Computed values

ZnInGaO4 in R3m, V on Ga's site, ordered model, charge +2 | GGA-PBEsol (remark: its small supercell probably lowers the symmetry) | V-O bond length (3 nearest O atoms) 1.78 Å | spring constant along the V–O axis for each of the 3 nearest O atoms 16.1 eV/Å² | interatomic distance r(V–O) to the 4th closest O atom 1.88 Å | k_stretch(V–O) for the 4th nearest O 5.2 eV/Å² | interatomic distance r(V–O) to the 5th closest O atom 1.94 Å | k_stretch(V–O) for the 5th nearest O 3.0 eV/Å²